## BiFeO3 (BFO) [P4mm], (201) surface
r2SCAN+U results
E_surf: 0.89 J m⁻²